DFT results

Q: What does PBEsol+D3(BJ) give for SiS2 [Pa-3]?
A: The calculated energy band gap is 0.00 eV.

Experiment gives AgBr (Fm-3m) at ambient pressure a hole mass of 1.1 m_e.
Task: estimate the GGA-PBEsol result for AgBr [P63mc] (at 3 GPa).
Answer: direction-averaged hole mass mh (harmonic mean) 0.415 m_e

Measurements on GeTe (distorted rock-salt, R3m) at ambient pressure find a refractive index of 6 (electronic part, low-frequency (long-wavelength) limit).
Q: What does LAK give for γ-germanium telluride (at a pressure of 2 GPa) (remark: doubtful)?
A: The index of refraction at 589 nm is 3.138.

Task: estimate the GGA-PBEsol result for Au₂AgSn₄ [#166].
Answer: lowest ω_opt(Γ) (< 0 if imaginary) 33.71 cm-1

Q: What does GGA-PBEsol give for PtTiGeSi [#99]?
A: The elastic stiffness c13 is 128.4 GPa, the elastic stiffness c33 is 291.3 GPa, the elastic stiffness c44 is 79.84 GPa and the Poisson's ratio (Voigt–Reuss–Hill average) is 0.364.

In experiments on unstrained ZnTe (F-43m), the electron mass is 0.12 m_e (average weighted mass).
Q: What does HSE give for ZnTe [P6422] (-3.6% biaxial strain in the (11-20) plane, other dimensions held) (remark: doubtful)?
A: The me* is 0.10 m_e.

Task: estimate the HSE06+D3(BJ) result for C₈H₁₀N₂O₃ [#9] (at a pressure of 2 GPa).
Answer: calculated energy band gap 3.46 eV

Q: What does PET-OMAD-S (machine-learned potential) give for Zr₂V₂Ge₃ [#12] (remark: without LO-TO splitting)?
A: The top zone-centre optical mode is 316 cm-1.

Q: What does r²SCAN give for SbGa₃N₄ [#8]?
A: The me* is 0.63 m_e.

Task: estimate the r²SCAN result for dihafnium silicide [#62].
Answer: volume per atom 19.0 Å^3/atom

Task: estimate the GGA-PBEsol result for Hf₂Pt₂Co₂ZnGa [#115] (uniaxial strain ∥ [110]: +1.5%).
Answer: magnetic moment 0.25 μB per atom

Task: estimate the HSE result for B₅PAs₃Sb [#160] (ε_biax = +3% in the (10-10) plane, all other strains zero).
Answer: average nearest-neighbour interatomic distance 2.081 angstrom, minimum distance from As to its nearest neighbors 2.091 angstrom and longest As–neighbour distance in the first coordination sphere 2.134 angstrom